Calculated properties

## stannite ZnCu2GeS4
r2SCAN+SOC results
calculated largest spacing between adjacent energy levels near the Fermi level: 0.758 eV
calculated ε(lowest unoccupied) − ε(highest occupied): 0.758 eV
expt.: band gap 2.25 eV (stannite, 300 K, direct)

## Cd3SnTe4 (space group I-42m), Al substituting for Sn, 1 in 4
BEEF-vdW results
calculated largest spacing between adjacent energy levels near the Fermi level: 0.306 eV
calculated ε(lowest unoccupied) − ε(highest occupied): 0.000 eV

## TaNaO3 (space group Cmcm), neutral O-site vacancy (V_{O}) (site 3 of 3), 40-atom supercell
WC results
remark: doubtful: the moment doesn't fit the electron count, so bands are partly filled on this k-mesh
calculated largest spacing between adjacent energy levels near the Fermi level: 2.494 eV
calculated ε(lowest unoccupied) − ε(highest occupied): 0.000 eV
expt.: undoped TaNaO3 (orthorhombic, Pnma): band gap 4.1 eV (direct)

## AlLaSe3 (space group C2/m)
HSE06 results
calculated largest spacing between adjacent energy levels near the Fermi level: 1.975 eV
calculated ε(lowest unoccupied) − ε(highest occupied): 1.975 eV